Simulation summary

* trigonal Mg2SrP2O8 (P-3): HSE06+BSE binding energy of the lowest direct exciton 1.174 eV, energy of the lowest bright exciton 5.513 eV, refractive index at 589 nm with excitons 1.627
* rhombohedral MgNa2C2O6 (R-3m): G0W0+BSE binding energy of the lowest direct exciton 2.313 eV, refractive index at 589 nm with excitons 1.597; vs experimental value: MgNa2C2O6 (eitelite, R-3): refractive index = 1.45 (at 589 nm, along c)